| compound | case | theory | remark | integrated s spin density within the atom's PAW sphere [electrons] | p-electron spin moment of the atom within its PAW sphere [electrons] | local d spin magnetization in the PAW sphere [electrons] |
|---|---|---|---|---|---|---|
| InGaZnO₄ in the amorphous state | In atom (neighbours O at 2.07, 2.12, 2.19, 2.23 and 2.35 Å; H at 1.91 Å; nearest metal Zn at 2.96 Å; 1.91 Å from the defect) at interstitial H (charge 0; as H on metal; nearest metals Zn at 1.7 Å, In at 1.9 Å, Ga at 2.8 Å, Zn at 2.8 Å and In at 2.9 Å) | LAK on r2SCAN geometries | a learned potential made the glass; the structure isn't a minimum in HSE06; this form is never the stable one in HSE06 | -0.002 | 0.004 | 0.022 |